{"compound": "AlScIn2N4", "space_group": "Cm, monoclinic", "system": "fixed In2GaAlN4 cell", "method": "PET-MAD-S 1.6 (machine-learned potential)", "lowest optical phonon frequency at Γ (imaginary shown as negative) [cm-1]": 104.1}
{"compound": "HfSSe", "system": "two-dimensional crystal, +1.5% in-plane biaxial strain", "method": "GGA-PBE", "lowest optical phonon frequency at Γ (imaginary shown as negative) [cm-1]": 103.0}
{"compound": "cubic STO", "system": "ε = +2% along [110], all other strain components zero", "method": "r²SCAN+rVV10", "lowest optical phonon frequency at Γ (imaginary shown as negative) [cm-1]": -143.5}
{"compound": "Ga2AuFe", "space_group": "P4/mmm, tetragonal", "method": "SevenNet-l3i5 (machine-learned potential)", "lowest optical phonon frequency at Γ (imaginary shown as negative) [cm-1]": -46.40}
{"compound": "rubidium chloride", "space_group": "P63/mmc, hexagonal", "method": "LDA", "lowest optical phonon frequency at Γ (imaginary shown as negative) [cm-1]": 37.30}
{"compound": "CdHg3STe3", "space_group": "Pmm2", "system": "+2.25% uniaxial strain along [100], other dimensions held", "method": "Stillinger-Weber (force field)", "lowest optical phonon frequency at Γ (imaginary shown as negative) [cm-1]": 42.30}
{"compound": "gadolinium oxytelluride", "space_group": "I4/mmm, tetragonal", "method": "SevenNet-l3i5+D3(BJ) (machine-learned potential)", "lowest optical phonon frequency at Γ (imaginary shown as negative) [cm-1]": 63.88}
{"compound": "Cu2InGaO4", "space_group": "P-3m1", "method": "MACE-MPA-0 (machine-learned potential)", "lowest optical phonon frequency at Γ (imaginary shown as negative) [cm-1]": 44.69}
{"compound": "cubic BTO", "space_group": "Pm-3m, cubic", "method": "GGA-PBEsol", "lowest optical phonon frequency at Γ (imaginary shown as negative) [cm-1]": -197.8}
{"compound": "Os4Cu3CaO12", "space_group": "Im-3, cubic", "method": "MACE-MPA-0 (machine-learned potential)", "lowest optical phonon frequency at Γ (imaginary shown as negative) [cm-1]": 93.21}
{"compound": "titanium orthosilicate", "space_group": "Cmmm, orthorhombic", "system": "uniaxial strain ε = -2.25% along [100]", "method": "GGA-PBE", "lowest optical phonon frequency at Γ (imaginary shown as negative) [cm-1]": 136.7}
{"compound": "MgYAuPb", "space_group": "F-43m", "method": "SevenNet-0 (machine-learned potential)", "lowest optical phonon frequency at Γ (imaginary shown as negative) [cm-1]": 49.36}
{"compound": "PtNiSi", "space_group": "F-43m", "system": "at 10 GPa", "method": "GGA-PBE", "lowest optical phonon frequency at Γ (imaginary shown as negative) [cm-1]": 204.3}
{"compound": "gallium(III) phosphide", "space_group": "R-3m, rhombohedral", "method": "MACE-MPA-0 (machine-learned potential)", "lowest optical phonon frequency at Γ (imaginary shown as negative) [cm-1]": 77.24}
{"compound": "NbTaAgLiO6", "space_group": "R3, rhombohedral", "method": "SevenNet-0 (machine-learned potential)", "lowest optical phonon frequency at Γ (imaginary shown as negative) [cm-1]": 67.66}
{"compound": "hexagonal close-packed zirconium", "method": "vdW-DF2", "lowest optical phonon frequency at Γ (imaginary shown as negative) [cm-1]": 73.08}
{"compound": "CdPb4Se5", "space_group": "I4/mmm, tetragonal", "method": "GFN1-xTB (tight binding)", "lowest optical phonon frequency at Γ (imaginary shown as negative) [cm-1]": 22.00}
{"compound": "Na3Hg", "space_group": "Fm-3m", "system": "at 4.5 GPa", "method": "GGA-PBEsol", "lowest optical phonon frequency at Γ (imaginary shown as negative) [cm-1]": 100.0}
{"compound": "CsCuI3", "space_group": "P63/mmc", "method": "PET-OMat-S (machine-learned potential)", "lowest optical phonon frequency at Γ (imaginary shown as negative) [cm-1]": -36.87}
{"compound": "calcium hydride", "space_group": "Fm-3m, cubic", "system": "at p = 3 GPa", "method": "vdW-DF-C09", "lowest optical phonon frequency at Γ (imaginary shown as negative) [cm-1]": 756.6}
{"compound": "half-Heusler hafnium nickel tin", "method": "revPBE", "lowest optical phonon frequency at Γ (imaginary shown as negative) [cm-1]": 162.8}
{"compound": "In4P3As", "space_group": "Cm, monoclinic", "method": "PET-OMAD-S (machine-learned potential)", "lowest optical phonon frequency at Γ (imaginary shown as negative) [cm-1]": 49.18}
{"compound": "GaInSe2", "system": "two-dimensional crystal", "method": "GGA-PBEsol", "lowest optical phonon frequency at Γ (imaginary shown as negative) [cm-1]": 44.16}
{"compound": "Sr2MgB2S6", "space_group": "C2/m", "method": "SevenNet-l3i5 (machine-learned potential)", "lowest optical phonon frequency at Γ (imaginary shown as negative) [cm-1]": 34.53}